{"formula": "tetragonal AgZn₂InS₄", "sg": "I-42m", "xc": "G0W0 with spin-orbit coupling", "calculated bandgap [eV]": 2.30, "experiment": "Ag0.5In0.5ZnS2 (alloy): optical gap 1.95 eV (solid solution of ZnS and AgInS2)"}
{"formula": "trigonal YbZn₂As₂", "sg": "P-3m1", "xc": "DFT (r2SCAN)", "formation energy per atom [eV atom⁻¹]": -0.80}
{"formula": "Y7ScO12", "sg": "C2/c", "case": "(011) surface", "xc": "DFT (r2SCAN)", "EA (semi-local DFT) [eV]": 1.62, "semilocal ionization energy [eV]": 6.16}
{"formula": "rhombohedral Ba₂BiSbO₆", "sg": "R-3", "xc": "DFT (r2SCAN)", "crystal density [g cm⁻³]": 7.41, "decomposition energy ΔEd (compound minus competing phases) [meV per atom]": -42, "crystal binding energy relative to isolated atoms [eV atom⁻¹]": 4.83}
{"formula": "η-Mo₃Co₃N", "case": "neutral vacancy on the N sublattice", "xc": "DFT (r2SCAN)", "net magnetic moment of the vacancy supercell relative to the pristine supercell [μ_B]": -1.39}
{"formula": "spinel ZnMn₂O₄", "xc": "hybrid DFT (HSE06)", "net spin moment [Bohr magnetons per atom]": 0.00}
{"formula": "NiAs-type VP(10-12) surface", "xc": "DFT-PBEsol", "workfunction [eV]": 4.45}
{"formula": "Ag2MgGeTe4", "sg": "I-42m", "xc": "DFT (r2SCAN)", "r2SCAN-calculated ε_inf": 10.22}
{"formula": "orthorhombic Ga₂AlN₃", "sg": "Cmc2₁", "case": "neutral vacancy on the Al sublattice, Al-rich", "xc": "DFT (r2SCAN)", "formation enthalpy [eV]": 9.49}
{"formula": "gamma-CoV2O6", "sg": "P-1", "xc": "r2SCAN+U", "crystal density [g cm⁻³]": 4.28, "decomposition energy ΔEd (compound minus competing phases) [meV per atom]": -2}
{"formula": "Dy2Mo3O12", "sg": "P-421m", "xc": "hybrid DFT (HSE06)", "remark": "4f levels left out", "calculated minimum direct band gap [eV]": 5.17}
{"formula": "C54 TiSi2", "sg": "Fddd", "case": "(111) surface", "xc": "DFT-PBEsol", "surface formation energy [J m⁻²]": 1.89}
{"formula": "Hf2ZrN2", "sg": "R-3m", "case": "interstitial Be", "xc": "DFT (r2SCAN)", "Be binding energy (one added atom) [eV]": -1.47, "lattice volume expansion due to a single beryllium interstitial [Å3]": 8.1, "net spin moment change of the simulation cell after inserting one beryllium atom [μ_B]": 0.00}
{"formula": "cubic Be₁₅MnS₁₆", "sg": "I-43m", "xc": "DFT (r2SCAN)", "remark": "the magnetic order is undecided", "maximum local magnetic moment [μ_B]": 4.07, "magnetization [T]": 0.12, "min(E_non-FM) − EFM [meV per magnetic atom]": 0.0}
{"formula": "Zn3In2Te6", "sg": "R3", "xc": "DFT (r2SCAN)", "r2SCAN-calculated ε_inf": 8.37}
{"formula": "orthorhombic Er₅As₄Se", "sg": "Immm", "xc": "r2SCAN+rVV10", "shear modulus [GPa]": 63, "Young's modulus [GPa]": 154}
{"formula": "tetragonal KAg₂PS₄", "sg": "I-42m", "xc": "r2SCAN+rVV10", "bulk modulus [GPa]": 45}
{"formula": "Y₃Ga₅O₁₂ garnet", "case": "Al interstitial", "xc": "the study of a defect (r2SCAN, against HSE06's band edges, with one trapped carrier's self-interaction removed)", "energy of formation of the defect with the Fermi energy at the gap centre, in the growth limit that favours it [eV]": 1.90, "interstitial E_f at EF = Eg/2 (elemental chemical potential) [eV]": -1.20}
{"formula": "orthorhombic Ni₅Si₂", "sg": "Cccm", "xc": "RPBE", "remark": "−0.03 eV on another face", "RPBE adsorption energy difference ΔE_H − ΔE_OH [eV]": -0.28}
{"formula": "cubic ZrCu₄Ag", "sg": "F-43m", "case": "neutral vacancy on the Cu sublattice", "xc": "DFT-PBEsol", "net magnetic moment of the vacancy supercell relative to the pristine supercell [μ_B]": 0.00}
{"formula": "tetragonal Ta₄Ru(310) surface", "sg": "I4/m", "xc": "r2SCAN+rVV10", "workfunction [eV]": 4.78}
{"formula": "rhombohedral Ca₃Bi₂Te₆", "sg": "R-3m", "xc": "r2SCAN+rVV10", "ionisation energy of a hydrogen-like donor [meV]": 7.1, "orbit radius of a donor electron in the hydrogenic model [Å]": 38.8, "static dielectric constant for point-charge screening": 26.5}
{"formula": "orthorhombic ZrSnO₄", "sg": "Cmmm", "xc": "r2SCAN0", "net spin moment [Bohr magnetons per atom]": 0.00}
{"formula": "rhombohedral MgZnO₂", "sg": "R-3m", "xc": "r2SCAN+rVV10", "V/N [Å^3/atom]": 9.4}
{"formula": "La2AuZn3", "sg": "Fmmm", "xc": "DFT (r2SCAN)", "crystal density [g cm⁻³]": 8.07, "decomposition energy ΔEd (compound minus competing phases) [meV per atom]": 15, "crystal binding energy relative to isolated atoms [eV atom⁻¹]": 3.16, "electronic density of states at the Fermi level N(EF) [per eV per atom]": 0.77}
{"formula": "tetragonal Zr₄CuGe", "sg": "I422", "xc": "DFT (r2SCAN)", "formation energy per atom [eV atom⁻¹]": -0.44}
{"formula": "V2Mn3Ga", "sg": "P-3m1", "xc": "DFT (r2SCAN)", "formation energy per atom [eV atom⁻¹]": -0.30}
{"formula": "rhombohedral K₂BrCl", "sg": "R-3m", "xc": "r2SCAN+rVV10", "formation energy per atom [eV atom⁻¹]": -2.13}
{"formula": "antifluorite Mg2Ge", "sg": "Fm-3m", "case": "interstitial Na", "xc": "DFT (r2SCAN)", "remark": "may include the filling of a band", "Na binding energy (one added atom) [eV]": -1.00, "insertion voltage V_ins (one Na atom added) [V]": -1.00}
{"formula": "tetragonal AgAl₃As₂Se₂", "sg": "P-4m2", "xc": "G0W0 from r2SCAN", "one-shot GW band gap [eV]": 2.41}
{"formula": "ScW23Rh48", "sg": "Pm", "case": "no spin", "xc": "DFT (r2SCAN)", "V/N [Å^3/atom]": 14.3}
{"formula": "tetragonal AgAlTe₂", "sg": "I-42d", "case": "face: (1 0 2)", "xc": "a search for surface states (r2SCAN+rVV10)", "calculated electronic gap of the surface [eV]": 1.41}